Computed values

* B3Sn [R-3m]: r2SCAN meta-GGA frequency of the lowest Γ-point optical mode (negative values denote imaginary frequencies) 138.2 cm-1
* D03 AlCu3: PET-OMat-S (machine-learned potential) frequency of the lowest Γ-point optical mode (negative values denote imaginary frequencies) 155.0 cm-1